First-principles data

Within r2SCAN, the (10-12) surface plane of TmCuSi (P63/mmc) (terminated by CuSi over 2 Tm) is found to have a Δz of surface Cu (positive away from the slab center) of -0.77 Å and a Δz of surface Si (positive away from the slab center) of -0.31 Å.
V_Mg in Mg3MoN4 (Pmn21) (crystallographic site 2a located at 0, 0.16, 0) was studied in r2SCAN with HSE06 band edges (remark: further charges may be stable), where its ε(1-/2-) − Ev equals 1.47 eV and its Ec − ε(1-/2-) equals 2.78 eV.
Within DD-RSH-CAM, Mg on In's site in CuInW2O8 (C2/c) is found to have an ε(0/1-) − Ev of 1.97 eV and an Ec − ε(0/1-) of 0.54 eV.
Within r2SCAN with HSE06 band edges, Be_B in Ba4B2ON4 (Cmce) (in the growth environment that most promotes this defect) (remark: further charges may be stable) is found to have a defect formation energy of the 0 charge state for EF at the valence band edge of 2.02 eV and a defect formation energy of the -1 charge state for EF at the valence band edge of 3.08 eV.
Within HSE06, Al on Ge's site in chalcopyrite ZnGeAs2 (I-42d) is found to have an ε(0/1-) − Ev of 0.01 eV and an Ec − ε(0/1-) of 1.02 eV.
Within HSE06, the (1 0 0) surface plane of olivine-type LiScSiO4 (terminated by Sc over 2 O, from the bulk band edges) is found to have an E_vac − E_VBM of 5.55 eV.
Within r2SCAN+rVV10, a disordered solid solution of Nb3Te2Se2 (P63/m) is found to have a mean atomic volume of 23.9 Å³ per atom.
Al_Mg in ordered Mg0.5Zn0.5Se (P-4m2) was studied in DD-RSH-CAM (remark: further charges may be stable), where its ε(1+/0) − Ev equals 3.69 eV and its Ec − ε(1+/0) equals 0.04 eV.